Within PET-OMat-S (machine-learned potential), a Si_Al^0 center in trigonal Sc3MnAl3Si2 (P31m) (27-atom supercell, referenced to the pure elements) (remark: not the ground state) is found to have a formation enthalpy of -0.09 eV.

Within PBEsol+D3, a neutral I interstitial in I (P2/c) (32-atom cell, from the pure elements) (remark: doubtful: it includes the strain energy of another functional's geometry) is found to have a formation enthalpy of 0.96 eV.

A V_Pt^0 center (site 2 of 3) in tetragonal Ca2Pt4Zn3Ga (P-4m2) (30-atom supercell, referenced to the pure elements) was studied in r2SCAN+SOC (remark: doubtful: it includes the strain energy of another functional's geometry), where its formation enthalpy equals 1.64 eV.

A V_Si^0 center in tetragonal TaSiC2 (P-4m2) (32-atom supercell, referenced to the pure elements) was studied in PET-MAD-S 1.6 (machine-learned potential), where its formation enthalpy equals 4.99 eV.

Within GGA-PBEsol, a S_i^0 center in monoclinic La2S3 (C2/m) (supercell size: 30 atoms, chemical potential limit: La-rich) is found to have a formation enthalpy of 3.62 eV.

A V_Au^0 center (site 3 of 4) in tetragonal PdAu9Ag2 (P4/mmm) (24-atom supercell, referenced to the pure elements) was studied in GGA-PBEsol, where its formation enthalpy equals 0.76 eV.

Within LDA, an Al_Ru^0 center (next to 8 Al, 3 Ni and 3 Ru) in trigonal Ru2CoNi3Al6 (P3m1) (48-atom supercell, referenced to the pure elements) (remark: doubtful: it includes the strain energy of another functional's geometry) is found to have a formation enthalpy of 0.75 eV.

Within PET-OMat-S (machine-learned potential), a neutral Se-on-Ni antisite in MnNiSe2 (P-3m1) (36-atom cell, from the pure elements) is found to have a formation enthalpy of 2.56 eV.

A neutral Pt vacancy in PtAu2 (I4/mmm) (27-atom cell, Au-rich) was studied in HSE (remark: doubtful: it includes the strain energy of another functional's geometry), where its formation enthalpy equals 0.87 eV.

Within r²SCAN, a V_As^0 center (site 6 of 6) in rhombohedral In3Ga4PAs6 (R3m) (42-atom supercell, referenced to the pure elements) is found to have a formation enthalpy of 2.52 eV.

Within r²SCAN, a V_Nb^0 center (site 2 of 4) in orthorhombic TaNb7N5 (Amm2) (26-atom supercell, referenced to the pure elements) is found to have a formation enthalpy of 1.96 eV.

A N_i^0 center in tetragonal Sr2Mg2SiGe (P4mm) (24-atom supercell, referenced to the pure elements) was studied in HSE (remark: doubtful: it includes the strain energy of another functional's geometry), where its formation enthalpy equals 0.09 eV.